First-principles data

| crystal | space group | functional | E_surf [J/m2] |
|---|---|---|---|
| GeAs3S6(11-23) surface | R3 | r²SCAN+rVV10 | 0.24 |